Computed values

K2AgNiBr6 [#87] by r²SCAN+U+rVV10 => net moment 0.1 μB per atom
Gd3Pd2 [#14] by DFT (r2SCAN) => net moment 0.0 μB per atom
CsCaNpBr6 [#163] by r²SCAN+rVV10 => net moment 0.4 μB per atom
CrFe3 [#223] by DFT (r2SCAN) => net moment 1.4 μB per atom